First-principles data

Task: estimate the HSE06 result for S vacancy in MgHg4S5 (I-4m2) (site 2c at 0 0.5 0.25) (remark: further charges may be stable).
Answer: trap level Et − Ev (2+/+) 0.94 eV, trap depth Ec − Et (2+/+) 0.02 eV, trap level Et − Ev (+/0) 0.96 eV and trap depth Ec − Et (+/0) 0.00 eV

Task: estimate the HSE06 result for a Si vacancy in benitoite-type BaSi₄O₉ (Wyckoff position 6k (0.45, 0.03, 0.25)).
Answer: trap level Et − Ev (2-/4-) 3.58 eV and trap depth Ec − Et (2-/4-) 2.61 eV